r²SCAN gives rock-salt NaCl [Fm-3m] a density of 2.218 g/cm³, a mean distance to the nearest neighbour of 2.797 Å, a lattice constant a of 5.593 Å and a mean distance from the Na site to its 6 nearest neighbours of 2.797 Å. As measured, NaCl (Fm-3m) has a density of 2.16 g/cm³ (face-centred cubic) and a = 5.6 Å (rocksalt (B1), possibly corrected for zero-point motion). GGA-PBEsol predicts that Ag2AuSb3 [No. 42] (using the AuAg2In3 cell parameters) has a mean distance to the nearest neighbour of 2.801 Å and a mean distance from the Sb site to its 15 nearest neighbours of 3.281 Å. GGA-PBE gives Pt2GeSi [P21/m] (on the lattice of Ni2GeSi) a density of states within about 0.2 eV of the Fermi level of 0.202 states/eV per atom. GGA-PBEsol predicts that HfMoS3 [No. 11] has a volume of 17.4 Å³/atom. GGA-PBE gives ε-tantalum nitride [No. 189] a lattice constant a of 5.231 Å, a lattice constant c of 2.924 Å, a density of 14.02 g/cm³ and a mean distance to the nearest neighbour of 2.094 Å. Experiment gives it a = 5.185, c = 2.908 Å (ε, hexagonal, powder, Debye-Scherrer X-ray diffraction) and a density of 14.3 g/cm³ (ε, hexagonal). GGA-PBEsol gives AgPd2AuIn2 [P3m1] (+1.6% biaxial strain in the (11-20) plane, other dimensions held) a mean distance to the nearest neighbour of 2.784 Å, a shortest distance from Ag to its first shell of neighbours of 2.768 Å and a longest distance from Ag to its first shell of neighbours of 3.435 Å. GGA-PBE gives Au2HfS3 [Cc] a volume of 28.8 Å³/atom. PET-MAD-S 1.6 (machine-learned potential) gives GePbSi14 [No. 111] (biaxially strained by +1% in the (100) plane) an energy relative to the unstrained cell of 1.865 meV/atom and a mean in-plane stress, positive in tension of 1.350 GPa. GGA-PBE predicts that AlN5Sc4 [No. 12] has a shortest distance from Al to its first shell of neighbours of 2.150 Å and a longest distance from Al to its first shell of neighbours of 2.180 Å. revPBE gives α-germanium monosulfide (biaxially strained by +1.2% in the (100) plane) (remark: doubtful) a mean electron effective mass of 0.28 m_e. GGA-PBEsol predicts that L12 Fe3Ni (biaxially strained by -2.4% in the (111) plane) has a volume of 10.1 Å³/atom. r²SCAN+D3(BJ) predicts that SSe3W2 [No. 8] (biaxially strained by +0.8% in the (001) plane) has a calculated band gap of 1.06 eV.